Cr₂Rh₃Ir₃ (No. 47) | DFT (r2SCAN) | magnetization M: 0.4 μB per atom